crystal  case  method  remark  ⁶⁷Zn quadrupolar coupling constant C_Q [MHz]  electric-field-gradient (EFG) asymmetry η
low-density a-InGaZnO4 (ρ = 5.24 g/cm³)  Zn atom (bonded to 4 O; to 3 O without the defect; 2.66 Å from the defect) at interstitial H (charge +1; as a hydroxyl; nearest metals Zn at 2.7 Å, Zn at 2.7 Å, Zn at 2.7 Å, Zn at 3.5 Å and In at 3.8 Å)  r2SCAN meta-GGA  such values missed their lab check; a learned potential made the glass  -43.2  0.84